Computed values

O8 Sn3 Ti1 in Immm, no. 71, element: Ti
functional: PBEsol, harmonic
lowest optical phonon at Γ (negative if imaginary) by PBEsol: 97 cm⁻¹
highest phonon at Γ without the LO shift by PBEsol: 744 cm⁻¹
lowest phonon among the waves that double the cell (negative if imaginary) by PBEsol: 78 cm⁻¹
most imaginary phonon (negative, or 0 if there is none) by PBEsol: 0 cm⁻¹
top of the phonon spectrum by PBEsol: 759 cm⁻¹
mean phonon frequency by PBEsol: 368 cm⁻¹